Calculated properties

LiPd8Sb2 (Immm, #71) was studied in r2SCAN meta-GGA, where its formation energy equals -0.39 eV/atom.
Within r2SCAN+U, Na2Ni3O5 (P-1, #2) is found to have a formation energy of -1.23 eV/atom.
Within DFT (PBEsol), La2InSb4 (P-4m2, #115) is found to have a formation energy of -0.78 eV/atom.
Within HSE06+D3, caesium trifluoromethoxide (CsCOF3) (P21/c, #14) is found to have a formation energy of -2.14 eV/atom.
CaLaGe2 (Amm2, #38) was studied in r2SCAN meta-GGA, where its formation energy equals -0.83 eV/atom.
Experiment gives MgCrO4 (phase not stated) a formation enthalpy of -321.1 kcal/mol (298 K). Within HSE06+D3, magnesium chromate (MgCrO4) (Cmcm, #63) is found to have a formation energy of -2.00 eV/atom.
Cu4ZrTe4 (P-43m, #215) was studied in r2SCAN meta-GGA, where its formation energy equals -0.37 eV/atom.
Gd3AsO7 (Pnma) was studied in r2SCAN meta-GGA, where its formation energy equals -3.06 eV/atom.
Within r2SCAN meta-GGA, smithite (AgAsS2) is found to have a formation energy of -0.17 eV/atom.
Within r2SCAN meta-GGA, PuNi2Ge2 (I4/mmm) is found to have a formation energy of -0.58 eV/atom.
Within r2SCAN meta-GGA, Cs3BAsP (Cc, #9) is found to have a formation energy of -0.56 eV/atom.
Within r2SCAN meta-GGA, ordered In0.5GaAl0.5O3 (C2/c, #15) is found to have a formation energy of -2.30 eV/atom.